Simulation summary

With HSE06 on r2SCAN geometries, we obtain for a Ga atom (bonded to 5 O; to 4 O without the defect; 3.77 Å from the defect) at an O vacancy (charge 0; the missing O was bonded to 2 Ga and 1 Zn; nearest metals Ga at 1.5 Å, Ga at 1.6 Å, Zn at 2.4 Å, Zn at 3.1 Å and Ga at 3.2 Å) in non-crystalline Ga-Zn oxide of metal composition Ga:Zn = 2:1 (remark: such values missed their lab check; a learned potential made the glass) a quadrupole interaction constant C_Q of the ⁷¹Ga nucleus of 18.2 MHz.
With LAK on r2SCAN geometries, we obtain for a Ga atom (bonded to 4 O at 1.82 to 1.90 Å) (the higher in coupling of 2 such) in amorphous Ga2O3 (defect-free, quenched sample 8) (remark: such values missed their lab check; a learned potential made the glass) a quadrupole interaction constant C_Q of the ⁷¹Ga nucleus of 18.8 MHz.
Calculations on a Ga atom (bonded to 4 O; 3.34 Å from the defect) at an O vacancy holding one H (charge -1; as H on metal; the missing O was bonded to 2 Ga and 1 Zn; nearest metals Zn at 1.7 Å, Ga at 1.7 Å, Ga at 2.1 Å, Zn at 3.4 Å and Ga at 3.5 Å) in non-crystalline Ga-Zn oxide of metal composition Ga:Zn = 1:1 with r2SCAN meta-GGA (remark: such values missed their lab check; a learned potential made the glass; metals trap two of the electrons) yield a quadrupole interaction constant C_Q of the ⁷¹Ga nucleus of 11.9 MHz and a quadrupole asymmetry parameter η of 0.85.
With LAK on r2SCAN geometries, we obtain for a Ga atom (bonded to 4 O at 1.87 to 1.91 Å) in non-crystalline In-Ga oxide of metal composition In:Ga = 1:2 (quenched sample no. 5, free of defects) (remark: such values missed their lab check; a learned potential made the glass) a quadrupole interaction constant C_Q of the ⁷¹Ga nucleus of 12.2 MHz.
Calculations on a Ga atom (neighbours O at 1.90, 1.92, 1.99 and 2.01 Å; H at 1.63 Å; nearest metal Ga at 2.84 Å; 1.63 Å from the defect) at interstitial H (charge -1; as H on metal; nearest metals Ga at 1.6 Å, Ga at 1.8 Å, Ga at 2.8 Å, In at 3.0 Å and Ga at 3.2 Å) in amorphous mixed oxide of indium, gallium and zinc in the atomic proportions 1:2:1 with r2SCAN meta-GGA (remark: such values missed their lab check; a learned potential made the glass; usually not the lowest form at this charge) yield a quadrupole interaction constant C_Q of the ⁷¹Ga nucleus of 14.0 MHz and a quadrupole asymmetry parameter η of 0.19.
Calculations on a Ga atom (bonded to 4 O; to 5 O without the defect; 2.95 Å from the defect) at an O vacancy with two H 4.2 and 7.2 Å away (charge +2; as one H on metal and a hydroxyl; the missing O was bonded to 3 Ga; the metals nearest to the vacant site are Ga at 1.9 Å, Ga at 2.2 Å, Ga at 2.3 Å, Ga at 3.0 Å and Ga at 3.0 Å) in non-crystalline In-Ga oxide of metal composition In:Ga = 1:5 with LAK on r2SCAN geometries (remark: such values missed their lab check; a learned potential made the glass) yield a quadrupole interaction constant C_Q of the ⁷¹Ga nucleus of 23.1 MHz.
Calculations on a Ga atom (with a share of the trapped electrons; neighbours O at 1.89, 1.90, 1.95 and 2.10 Å; nearest metal Ga at 2.38 Å; 1.45 Å from the defect) at an O vacancy with one H 3.9 Å away (charge -1; as H on metal; the missing O was bonded to 2 Ga and 2 Zn; the metals nearest to the vacant site are Ga at 1.4 Å, Ga at 1.7 Å, Ga at 2.1 Å, Ga at 3.0 Å and Ga at 3.6 Å) in non-crystalline Ga-Zn oxide of metal composition Ga:Zn = 5:1 with LAK on r2SCAN geometries (remark: such values missed their lab check; a learned potential made the glass; metals trap two of the electrons; the sign means little, as η is near 1) yield a quadrupole interaction constant C_Q of the ⁷¹Ga nucleus of -13.8 MHz and a quadrupole asymmetry parameter η of 0.84.
With r2SCAN with semicore states, we obtain for a Ga atom (bonded to 5 O at 1.84 to 2.05 Å) in non-crystalline In-Ga oxide of metal composition In:Ga = 1:1 (quenched sample no. 6, free of defects) (remark: such values missed their lab check; a learned potential made the glass) a quadrupole interaction constant C_Q of the ⁷¹Ga nucleus of 11.8 MHz.